Benchmark for DyI3 (R-3)

### Formation energy
| source | value | notes |
|---|---|---|
| rev-vdW-DF2 | -1.411 eV/atom | calculated |
| measured | -607 kJ/mol, or -1.57 eV/atom | formation enthalpy, hexagonal |
| measured | -144.5 kcal/mol, or -1.567 eV/atom | formation enthalpy, 298 K |
| measured | -602 kJ/mol, or -1.56 eV/atom | formation enthalpy, 298 K |